Computed values

| Crystal | Symmetry | System | Functional | Remark | Calculated E_gap [eV] | lab value |
|---|---|---|---|---|---|---|
| Al2Ir3Mn | P-3m1 | (10-10)-oriented surface, 7.3 Å film | HSE06 | - | 0.00 | - |
| WPt2Ni | - | (100) film, about 10 Å thick ({110} on the underlying tetragonal axes), with Pd for the outermost Ni | HSE06 | - | 0.00 | - |
| ZrAl2PbO6 | P-3m1 | (10-10)-oriented surface, 6.0 Å film | HSEsol | - | 3.25 | - |
| ZrPdIn2 | - | (001) film, about 10 Å thick (on the ordered crystal's own axes), with Al for the outermost In | HSE06 | - | 0.00 | - |
| Cu2Mg5Ca | Immm | - | optB88-vdW | - | 0.00 | - |
| Ti5C4O | Immm | (001)-oriented surface, 22.8 Å film | MS-PBEl | - | 0.00 | - |
| tolbachite (copper dichloride) | - | 2D sheet, 1 layer | LDA | - | 0.39 | - |
| TaNiP | Pnma | (100) surface, 9.1 Å film | HISS | - | 0.00 | - |
| WFe2Ni | I-4m2 | (100) surface, 3.6 Å film | PBEsol | - | 0.00 | - |
| VTiO4 | P21/m | (001)-oriented surface, 17.9 Å film | r²SCAN | - | 0.70 | - |
| Co3CuNi | Cm | - | HSE06 | doubtful: the cell isn't fully relaxed | 0.00 | - |
| Ti4FeCoIn2 | P-1 | - | PBEsol | - | 0.00 | - |
| BaLi2SiTe4 | I-42m | (100)-oriented surface, 15.0 Å film | HSEsol | - | 1.74 | - |
| GeSc2Te4 | I-4m2 | - | HSE06 | - | 0.83 | - |
| LiKS | P63/mmc | - | HSE06 | - | 3.77 | - |
| thallous chloroplatinate | Fm-3m | (111)-oriented surface, 11.2 Å film | HSE12s | - | 3.26 | - |
| Pd2GdGe2 | Fmmm | - | PBEsol+DMFT | 4f levels left out | 0.00 | - |
| MnNbLaGe2 | I-4m2 | (100)-oriented surface, 4.0 Å film | PBEsol | - | 0.00 | - |
| Y8C2BiSb3 | Amm2 | - | HSEsol+SOC | - | 0.00 | - |
| GaZr2 | P63/mmc | (11-20)-oriented surface, 9.6 Å film | PBEsol | - | 0.00 | bulk GaZr2 (C16, I4/mcm): band gap 0 eV (a metal, no gap) |
| Rb2NiH4 | I4/mmm | - | HSE06 | - | 2.98 | - |
| SnPb5Se4S2 | P2/m | - | PBEsol | - | 0.00 | - |
| Mg4Pd5Au | P4/mmm | (110) surface, 6.8 Å film | HSE03 | - | 0.00 | - |
| InRh4Se8 | F-43m | (001)-oriented surface, 5.3 Å film | HSE06 | - | 0.00 | - |
| AuNb5 | Cmmm | - | optB88-vdW | - | 0.00 | - |
| Co2CaSi2 | I4/mmm | - | HSEsol | - | 0.00 | - |
| Ni2Co2Fe3 | R3m | (11-20)-oriented surface, 6.2 Å film | PBEsol | - | 0.00 | - |
| ScGeTe | P4/nmm | (100)-oriented surface, 17.2 Å film | AM05 | - | 0.00 | - |
| YScIrNi | F-43m | (110) surface, 11.6 Å film | HSE06 | - | 0.00 | - |
| Ga2Au3Pd3 | P-62m | (10-10)-oriented surface, 6.1 Å film | HSE06 | - | 0.00 | - |
| CrY2MgB | P4/mmm | - | HSE06 | - | 0.00 | - |
| RhMg2 | - | thin film exposing the (110) face, about 11 Å thick, with Ti for the outermost Mg | r²SCAN | - | 0.00 | - |